Sn3HfS4Se2Te2 in Cm by DFT-LDA (remark: doubtful: it includes the strain energy of another functional's geometry) → energy of mixing from Hf2S2SeTe and Sn2S2SeTe in the Pm structure 25.55 meV/atom